Calculated properties

Pb2SBr2 (#164); HSE06; theoretical VBM–CBM gap 2.07 eV
GaIn3Pt2 (#132); r2SCAN+rVV10; theoretical VBM–CBM gap 0.00 eV
NbAu3Se4 (#215); HSE06; theoretical VBM–CBM gap 1.27 eV
Pd3Cs2Te4 (#69); HSE06; theoretical VBM–CBM gap 1.16 eV
rhombohedral KIO3 (R3m); HSE06; theoretical VBM–CBM gap 3.95 eV; vs expt.: KIO3 (P1): optical gap = 4.02 eV (single crystal, 298 K, optical absorption edge)
AlCoTcSi (#216); PBEsol; theoretical VBM–CBM gap 0.00 eV
AuK2As (#63); HSE06; theoretical VBM–CBM gap 1.56 eV
defect chalcopyrite zinc gallium telluride; HSE06; theoretical VBM–CBM gap 1.80 eV; vs expt.: band gap = 1.35 eV (defect chalcopyrite, 298 K, structure uncertain)
TlIBr2 (R-3m); HSE06; theoretical VBM–CBM gap 2.33 eV
Zr3LiPO5 (#156); HSE06; theoretical VBM–CBM gap 1.50 eV
lithium orthoniobate (Li3NbO4) (#42); HSE06; theoretical VBM–CBM gap 2.99 eV
SnF3 (R-3); DD-r2SCANH with spin-orbit coupling; theoretical VBM–CBM gap 6.46 eV
ZrBrCl4 (#2); HSE06; theoretical VBM–CBM gap 3.11 eV
HgSbAsS4 (#1); HSE06; theoretical VBM–CBM gap 1.83 eV
ReO2N (Cmcm); HSE06; theoretical VBM–CBM gap 1.81 eV
Bi3LaO4S2 (#12); HSE06; theoretical VBM–CBM gap 1.83 eV